Calculated properties

r2SCAN meta-GGA run on Sr2Al2Ge3 (C2/m) finished: mean Bader effective charge QB of Sr = 1.38 e, mean Bader effective charge QB of Al = 1.59 e, mean Bader effective charge QB of Ge = -1.98 e